| crystal | symmetry | case | method | remark | result |
|---|---|---|---|---|---|
| SiO2 on Ge(001) | - | Ge atom (bonded to 1 O at 1.80 Å, 1 Si at 2.38 Å and 2 Ge at 2.44 to 2.54 Å; 0.6 Å into the Ge from the interface) in a stack | r²SCAN ΔSCF on HSE06 geometries | atoms' shifts narrowly missed their lab check; one small model of the interface | Ge 2p core-level shift with respect to the mean binding energy in the germanium interior 0.34 eV |
| amorphous SiO₂ with 4.1 OH/nm² | - | reaction O-H* + Mo(cht)(CO)3 → O-Mo(CO)3(cht·H)* (Mo(cht)(CO)3 = tricarbonyl(cycloheptatriene)molybdenum) at a full inhibitor layer of bis(dimethylamino)dimethylsilane (bound by SiMe2(NMe2)2 + H* → SiC4H12N* + C2H7N; 2.1 per nm²), less one molecule per cell,, simulation cell cross-section 1.45 nm² | HSE06-D3(BJ)//r²SCAN+rVV10 | not checked against measurements; a lower path may exist; one patch of a glass that a learned potential made; the reference layer relaxed to a lower form; the slab has a lower form | apparent activation energy relative to the separated reactants 0.78 eV; activation barrier from the adsorbed state 1.64 eV; increase in TS energy caused by the inhibitor, relative to the uninhibited surface, each at its best site 0.80 eV |
| polar orthorhombic (Pca21) HfO2 with Sr on 3.12% of the cation sites and compensating vacancies on 1.56% of the O sites | - | (111) film at +1% biaxial strain, one quasi-random Hf31SrO63 cell, single domain, axis 1 the long one and 3 along the polarization as counted from fluorite | r2SCAN | not checked against measurements | piezoelectric stress coefficient e33 -1.26 C/m2; piezoelectric stress coefficient e31 -2.15 C/m2; piezoelectric stress coefficient e32 -1.61 C/m2; piezoelectric stress coefficient e15 -0.42 C/m2; piezoelectric stress coefficient e24 0.50 C/m2 |
| amorphous InGaZnO₄ quenched at 270 K/ps | - | O atom (bonded to 2 In and 2 Zn; 3.56 Å from the defect) at interstitial H (charge -1; as a hydroxyl; nearest metals Ga at 2.5 Å, In at 2.7 Å, Zn at 3.0 Å, In at 3.4 Å and In at 3.5 Å) | r2SCAN | not checked against measurements; a learned potential made the glass; it may ionize in a larger cell; metals trap two of the electrons, and in HSE06 such forms are almost never as stable as charge +1; without the cell's charged background, about 0.2 eV higher per unit of positive charge; with the core hole its sign may differ | initial-state O 1s core-level binding energy shift relative to the O average in the defect-free film -0.19 eV; initial-state O 1s core-level binding energy shift relative to the same atom in the defect-free structure -0.48 eV |
| dissociative attachment process e + NbOF₂ → F⁻ + NbOF in the gas phase | - | - | PBE0-D3(BJ)//ωB97X-D3(BJ) | not checked against measurements | E_th (thermochemical, 0 K) 3.00 eV |
| WZ AlN(0001) between N-terminated WN(0001) plates with no voltage across them | - | film thickness 8 cation planes, NiAs-type WN electrodes strained to the film, sharp interfaces, single domain, plane index increasing in the direction of P | r²SCAN+rVV10 | not checked against measurements; an electrode reconstructed | electronic density of states D(E_F) in cation layer 7 0.0027 per eV per cation; electronic density of states D(E_F) in cation layer 8 0.0034 per eV per cation |
| process GeO(g) + e⁻ → Ge⁺(g) + O(g) + 2e⁻ | - | - | PBE0-D3(BJ)//ωB97X-D3(BJ) | not checked against measurements | E_th (thermochemical, 0 K) 14.29 eV |
| O₂_i molecule in a-In-Ga-Zn-O at an In:Ga:Zn atomic ratio of 1:1:2 | - | void-adjacent site whose q = 0 configuration is triplet O₂ bound end-on to Zn, O–Zn = 2.46 Å, distal O not metal-bound | HSE06 (relaxed in HSE06) | a learned potential made the glass; not checked against measurements, and a related check on crystals missed; one site in one model | (0/-2) CTL below the CBM 0.38 eV; (0/-1) CTL below the CBM 0.41 eV; (-1/-2) CTL below the CBM 0.35 eV |
| decomposition of adsorbed CCO to adsorbed CO and adsorbed atomic carbon on the Mo(110) surface | - | - | harmonic transition-state theory on r²SCAN+rVV10//rev-vdW-DF2 | the same calculation in rev-vdW-DF2 missed its lab check on barriers | log10 k_fwd (s⁻¹) at 200 °C 4.4; log10 k_fwd (s⁻¹) at 300 °C 6.1; log10 k_fwd (s⁻¹) at 400 °C 7.2; log10 of the reverse rate constant in s⁻¹ at 300 °C, per site at unit coverages 1.9 |
| hydrogenated amorphous silicon nitride (a-SiN:H, 20 at.% H, Si₄₄N₆₂H₂₆ supercell) | - | one CH4 molecule, at the saddle point of the hop through one cell's limiting aperture, a ring window of 6 Si and 6 N atoms, centered 0.89 Å from the closest atom of the undeformed glass, nearest contact H–N 1.86 Å | r²SCAN+rVV10 | the glass is a bond-switching model | highest harmonic normal-mode frequency of the gas species with the glass network fixed 3410 1/cm; 2nd largest harmonic wavenumber of the guest species with the host immobilized 3310 1/cm; 3rd highest harmonic frequency of the guest (host atoms fixed) 3090 1/cm; 4th largest harmonic wavenumber of the guest species with the host immobilized 2920 1/cm; 5th largest harmonic wavenumber of the guest species with the host immobilized 1490 1/cm; 6th largest harmonic wavenumber of the guest species with the host immobilized 1480 1/cm |
| rutile MgF₂ | - | chlorine interstitial defect | HSE06 | a lower state may be missing; the host's gap may be too narrow; this method missed its lab check | (+1/-1) CTL above the VBM 3.35 eV; (+1/-1) CTL below the CBM 6.12 eV |
| amorphous In-Ga-Zn oxide (In:Ga:Zn = 1:1:4) | - | Zn atom (neighbours O at 1.91, 1.93, 2.06, 2.24 and 2.25 Å; nearest metal Ga at 2.87 Å; 2.76 Å from the defect) at interstitial H (charge +1; as a hydroxyl; nearest metals Zn at 2.3 Å, Ga at 2.4 Å, Ga at 2.7 Å, Zn at 2.8 Å and Zn at 3.2 Å) | r2SCAN | such values missed their lab check; a learned potential made the glass; includes a lasting rearrangement of the glass | ⁶⁷Zn NQCC (C_Q) -31.0 MHz; EFG tensor asymmetry 0.42 |
| substitutional Cl on one Si site 2.5 Å below the Si-terminated (112) surface of tetragonal MoSi₂ | - | - | r²SCAN+rVV10 on rescaled rev-vdW-DF2 geometries | the same calculation in rev-vdW-DF2 missed its lab check on pure metals; metastable, as a structure with a displaced host atom lies lower | ΔE for host + HCl(g) → host with Cl replacing one Si + ½ H₂(g) + Si(s) 3.87 eV; ΔE_seg (this site minus the equivalent site at 4.4 Å depth) -0.16 eV |
| clean Ge-terminated Si(001)-(2×1) | - | reaction Ge2H6(g) → GeH3* + GeH3* (dissociative adsorption; the two halves go to facing atoms of two dimer rows) at whichever two nearby dimer atoms give the lowest path (bare Ge and bare Ge), periodic surface cell, 2.36 nm² | r²SCAN+rVV10 | this method missed its lab check on barriers | activation energy from the adsorbed state 0.63 eV; TS energy vs. separated reactants 0.00 eV; barrier for the reverse reaction 1.49 eV; max(E_j − E_i) over all states i and later states j of the reaction path 0.63 eV |
| dissociation of SnF₄(AsH₃) into SnF₃(AsH₃) and F in the gas phase | - | - | r²SCAN-D4//ωB97X-D3(BJ) | not checked against measurements | BDE(0 K) 4.58 eV |
| BH₂N(C(CH₃)(NCH(CH₃)₂))(CH(CH₃)₂)* on Co(0001) | - | - | detailed balance with unit sticking on rev-vdW-DF2 | this method missed its lab check on binding energies | log₁₀ of the desorption rate coefficient in s⁻¹ at 200 °C -3.8; log₁₀ of the desorption rate coefficient in s⁻¹ at 300 °C 0.5; log₁₀ of the desorption rate coefficient in s⁻¹ at 400 °C 3.4 |
| clean RuAl(110) slab | - | O atom (bonded to C and Si, and to Ru of the surface) of intact adsorbed SiMe3(OMe), coverage = 1.00/nm2 | r²SCAN ΔSCF on r²SCAN+rVV10 geometries | not checked against measurements; at best metastable, as a reacted form is lower | core-level O 1s binding-energy shift (relative to O bonded to C and Si in gaseous SiMe3(OMe), after adding the adsorbate-free surface's work function) -0.17 eV; initial-state part of the O 1s shift (relative to O bonded to C and Si in gaseous SiMe3(OMe), after adding the adsorbate-free surface's work function) 2.25 eV; final-state (screening) part of the O 1s shift (relative to O bonded to C and Si in gaseous SiMe3(OMe), after adding the adsorbate-free surface's work function) -2.42 eV |
| substitutional C at a lattice site 0.8 Å below the stepped Ru(101̄5) surface | - | C shifts off the site during geometry optimization | BEEF-vdW on rescaled rev-vdW-DF2 geometries | the same calculation in rev-vdW-DF2 missed its lab check on pure metals | substitution energy of C for Ru (C referenced to gas-phase CH₄ minus 2 H₂, Ru to solid Ru) 3.25 eV; ΔE_seg (this site minus the equivalent site at 3.9 Å depth) -1.03 eV |
| gas-phase reaction Ni(Me-amd)2 → Ni(Me-amd) + Me-amd | - | Me-amd: N,N'-dimethylacetamidinato | r²SCAN-D4//PBE0-D3(BJ) | not checked against measurements | bond-breaking enthalpy at 298 K 368.8 kJ mol⁻¹ |
| an interstitial H2 molecule in amorphous Ga-Zn oxide (Ga:Zn = 5:1) | - | - | DD-PBE0 | a learned potential made the glass; not checked against measurements | standard deviation across sites next to voids of the minimum single-hop activation energy for H₂ → M–H + OH (q = 0) 0.21 eV; SD of the minimum one-step H₂ hopping barrier across sites bordering voids (charge state 0) 0.47 eV |
| α-Al₂O₃(0001), hydroxylated, 15.3 bridging OH groups/nm² | - | reaction O-H* + SiMe3(OEt) → O-SiMe3* + EtOH (first ligand exchange), periodic surface cell, 1.37 nm² | r²SCAN+rVV10 | not checked against measurements | precursor-state adsorption energy before reaction (negative = bound) -0.82 eV; energy change on going from the separated reactants to the separated products 1.58 eV; overall reaction energy at the best site found, separated reactants to separated products -0.04 eV; reaction energy from separated reactants to adsorbed products, before desorption 0.80 eV; energy of desorption of the gaseous product 0.79 eV |
| gaseous Ir(chd)⁻ | - | triplet, anion of: (1,3-cyclohexadiene)iridium | B2GP-PLYP-D3(BJ)//ωB97X-D3(BJ) | - | E_el(S = 0) − E_el(S = 1) 0.06 eV |
| gas-phase reaction P(NiPr2)3 → P(NHiPr)(NiPr2)2 + propene | - | - | ωB97M(2)//PBE0-D3(BJ) | not checked against measurements | enthalpy of activation at 298 K (one step) 269.3 kJ mol⁻¹ |
| amorphous indium gallium zinc oxide with an atomic ratio of In:Ga:Zn = 1:3:6 | - | O atom (neighbours Ga at 1.87 Å (which has 4 O), Ga at 1.88 Å (4 O), Zn at 2.07 Å (4 O); 3.44 Å from the defect) at interstitial H (charge -1; as H on metal; nearest metals Zn at 1.6 Å, Ga at 2.4 Å, Zn at 2.8 Å, Zn at 2.9 Å and Zn at 3.0 Å) | HSE06 ΔSCF on r²SCAN geometries | not checked against measurements; a learned potential made the glass; usually not the lowest form at this charge; without the cell's charged background, about 0.2 eV higher per unit of positive charge | O 1s core-level binding energy shift relative to the O average in the defect-free film 0.42 eV |
| free-standing Hf₀.₅Zr₀.₅O₂ slab (parent phase: polar orthorhombic Pca21, orientation: (111), cation layers: 3) | - | P ∥ c, alternating Hf/Zr planes, unpassivated | r²SCAN+rVV10 | the same calculation in HSE06 missed its lab check; the k-mesh can miss a band edge | bulk-referenced IP on the positive side of the polarization 6.93 eV; E_vac − E_VBM(bulk) at the negative polar surface 7.81 eV |
| adsorbed CH₂CHCH on the Si-terminated (111) surface of CoSi₂ at a preadsorbed Si coverage of 16.1 atoms nm⁻² | - | cell cross-section 1.12 nm^2 | rev-vdW-DF2 | this method missed its lab check on clean surfaces | formation energy w.r.t. CH₄(g) + H₂(g) 2.59 eV; adsorption energy relative to that on the clean surface (positive = destabilized) -0.16 eV |
| Mo₃Si | Pm3̄n | fluorine hopping between interstitial positions, P_HF = P_H₂ = 1 bar, hypothetical dilute solution with compound formation suppressed | r²SCAN + harmonic transition-state theory | not checked against measurements | log10 permeability in atoms/(m·s) at 100 °C -51.5; log10 permeability in atoms/(m·s) at 400 °C -20.7; log10 permeability in atoms/(m·s) at 800 °C -6.3 |
| adsorbed I atom on Ni/Si-terminated NiSi(111) in the presence of preadsorbed Si (2.6 atoms nm⁻²) | - | cell cross-section 1.16 nm^2 | optB88-vdW//rev-vdW-DF2 | the same calculation in rev-vdW-DF2 missed its lab check on clean surfaces | E_ad (negative = bound) -2.49 eV; adsorption energy relative to that on the clean surface (positive = destabilized) 0.31 eV |
| reaction Co(Me-amd)2(g) + 3/2 Al(CH3)2Cl(g) → CoAl(s) + 1/2 AlCl3(g) + 2 CH3CN(g) + 5/2 C2H2(g) + 2 HCN(g) + 7 H2(g) | - | Me-amd: N,N'-dimethylacetamidinate | rev-vdW-DF2 | this method missed its lab check, putting depositions too far uphill | E_elec(products) − E_elec(reactants) 10.92 eV; ΔG at 200 °C with each gas at 1 bar 2.13 eV; ΔG at 300 °C with each gas at 1 bar 0.67 eV; ΔG at 400 °C with each gas at 1 bar -0.81 eV |
| gas-phase ion-pair formation e⁻ + AlMe2(NiPr2) → AlMe(NiPr2)⁺ + CH3⁻ + e⁻ | - | - | PBE0-D3(BJ)//ωB97X-D3(BJ) | not checked against measurements | E_th (thermochemical, 0 K) 8.98 eV |
| clean Si(111)-2×2 with adatoms | - | band of the symmetric B-H stretch of BH2 bonded to Si (one mode per cell) at the reacting site after the step BH3(g) → BH2* + H* (at an adatom and the nearest rest atom (bare Si and bare Si)), supercell cross-section 1.5 nm² | r²SCAN+rVV10 | not checked against measurements; this method's intensities are noisy on Si and Ge, and weak ones by twofold or more; the product may have lower forms | IR intensity per cell with the field normal to the surface 17 km/mol |
| decomposition of adsorbed TiI₃ to adsorbed TiI₂ and adsorbed I on silicon-terminated TiSi(210) (indexed with b < c < a) | - | - | harmonic transition-state theory on rev-vdW-DF2 | this method missed its lab check on barriers | log10 k_fwd (s⁻¹) at 200 °C 7.1; log10 k_fwd (s⁻¹) at 300 °C 8.0; log10 k_fwd (s⁻¹) at 400 °C 8.7; log10 of the reverse rate constant in s⁻¹ at 300 °C, per site at unit coverages 12.6 |